First-principles data

We ran r²SCAN on hexagonal Ti$_6$Bi$_2$P (P-62m) and found that its density of states within about 0.2 eV of the Fermi level is 0.870 states/eV per atom. We ran PET-OMat-S (machine-learned potential) on monoclinic AuAg$_6$Zn$_2$ (0 0 1) (C2/m) (9.5 Å thick) and found that its surface energy is 0.83 J/m2. When a free-standing 2D crystal of trigonal Y$_2$CI$_2$ (P-3m1) (1 monolayer) is calculated with SevenNet-l3i5+D3(BJ) (machine-learned potential), the cleavage energy is 0.32 J/m2. When a substitutional lead impurity at the tin site ($\mathrm{Pb_{Sn}}$) (next to 4 Si) in orthorhombic Sn$_3$Ge$_3$Si$_2$ (Pmm2) (1 of 12 replaced) is calculated with LDA, the theoretical gap between filled and empty levels is 0.000 eV. We ran SCAN0 on orthorhombic InSbO$_4$ (indium antimonate) (Cmmm) and found that its theoretical band gap is 3.48 eV. We ran HSE06 on orthorhombic NbPd$_2$ (Fmmm) and found that its theoretical band gap is 0.00 eV. When the (100) surface of CdHg2Zn2Se5 (Imm2) (4.2 Å film) is calculated with r2SCAN+rVV10, the ionization energy is 5.48 eV. When a substitutional hafnium impurity at the titanium site ($\mathrm{Hf_{Ti}}$) (next to 6 Ga and 6 Ti) in orthorhombic Ti$_2$Ga (Cmcm) (doped with 12.5% hafnium) is calculated with TASK, the density of states within about 0.4 eV of the Fermi level is 0.773 states/eV per atom. When CdSiN2 (Pna21) is calculated with HISS, the theoretical widest gap near the Fermi level is 3.545 eV and the theoretical gap between filled and empty levels is 3.545 eV. We ran r2SCAN+rVV10 on a substitutional silicon impurity at the sulfur site ($\mathrm{Si_{S}}$) in orthorhombic germanium monosulfide (doped with 25% silicon) and found that its mean distance from the doped site to its 3 nearest neighbours is 2.596 Å and its change in volume per atom is -10.10 %. When monoclinic FeCoSb$_4$ (1 1 0) (P2/m) (11.2 Å thick) is calculated with LDA (remark: doubtful), the work function is 4.67 eV. When a neutral selenium vacancy defect ($\mathrm{Vac_{Se}}$) in tetragonal Cd$_4$MnSe$_4$Te (I-4) (30-atom cell, chemical potentials of the pure elements) is calculated with vdW-DF2 (remark: doubtful: it includes the strain energy of another functional's geometry), the defect formation energy is 1.75 eV. When orthorhombic CdNiF$_4$ (1 0 0) (Cmmm) (10.4 Å thick) is calculated with LDA+U, the surface energy is 0.90 J/m2. We ran HSE06+D3(BJ) on a neutral native platinum interstitial ($\mathrm{Pt_{i}}$) in trigonal HfPt$_4$Se$_{10}$ (P-3m1) (45-atom cell, chemical potentials of the pure elements) (remark: doubtful: it includes the strain energy of another functional's geometry) and found that its defect formation energy is 0.58 eV. When monoclinic In$_2$GaP$_3$ (Cm) is calculated with r²SCAN, the energy of formation is -0.39 eV/atom. We ran r²SCAN on a neutral hafnium-on-cobalt antisite defect ($\mathrm{Hf_{Co}}$) (9-fold site) in trigonal HfCoAl (P31m) (27-atom simulation cell) and found that its density of states within about 0.4 eV of the Fermi level is 0.613 states/eV per atom. We ran MACE-MPA-0+D3(BJ) (machine-learned potential) on BaSb2B2O7 (R32) and found that its bulk modulus is 79 GPa. We ran GGA-PBEsol on a substitutional lutetium impurity at the titanium site ($\mathrm{Lu_{Ti}}$) (14-fold site) in cubic Ti$_2$Ni (Fd-3m) (1 of 16 replaced) and found that its density of states within about 0.4 eV of the Fermi level is 1.458 states/eV per atom. We ran HSEsol on the (110) surface of Sc5Co4Ga (P4/mmm) (8.8 Å film) and found that its net moment is 0.20 μB/atom. When a (110) film of InMnI3 (about 8 Å thick (on the ordered crystal's own axes), with Cl for the outermost I) is calculated with r²SCAN, the ionization energy is 5.96 eV. We ran HSE06 on tetragonal BaBe$_2$N$_2$ (1 0 1) (I4/mcm) (4.7 Å thick) and found that its ionization energy is 3.27 eV. When hexagonal MgIn$_2$As$_2$ (P6$_3$/mmc) is calculated with GGA-PBEsol, the lowest optical phonon at the zone centre (negative if imaginary) is 28.09 cm⁻¹. We ran r²SCAN on the (100) surface of BaCuPS4 (I-4) (16.9 Å film) and found that its electron affinity is 2.63 eV. When trigonal KV$_2$Br$_6$ (P-31m) is calculated with GGA-PBEsol, the density of states within about 0.4 eV of the Fermi level is 0.688 states/eV per atom, the spin polarisation near the Fermi level is 100 % and the largest spin moment on one atom is 2.179 μB. We ran r²SCAN on a substitutional antimony impurity at the tin site ($\mathrm{Sb_{Sn}}$) (site 2 of 2) in orthorhombic K$_3$AuSn$_4$ (Pmmn) (1 of 16 replaced) and found that its substitution energy is 0.03 eV. When orthorhombic LaAuCuPt (Cmc2$_1$) is calculated with r²SCAN, the mean distance from Pt to its 5 nearest neighbours is 2.768 Å. We ran HSE12s+SOC on orthorhombic La$_2$PtPd$_2$ (0 0 1) (Immm) (12.1 Å thick) (remark: doubtful: it includes the strain energy of another functional's geometry) and found that its surface energy is 1.39 J/m2. When a (0 1 0)-oriented surface of orthorhombic Sr$_2$SiO$_4$ (strontium orthosilicate) (Fddd) (7.6 Å thick) is calculated with GGA-PBEsol, the surface energy is 1.16 J/m2. When the (010) surface of Mg2GaGe (P21/m) (7.9 Å film) is calculated with HSE06, the theoretical band gap is 0.00 eV. When monoclinic InMnF$_3$ (1 0 0) (C2/m) (10.8 Å thick) is calculated with HISS (remark: not the ground state), the ionization energy is 6.12 eV. When tetragonal LuPb$_2$ (1 1 0) (I4/mmm) (10.9 Å thick) is calculated with r²SCAN, the work function is 3.87 eV. We ran GGA-PBEsol on Cs10AgAuO4Te2 (I4/mmm) (remark: doubtful) and found that its hole mass (harmonic mean over directions) is 1.694 m_e.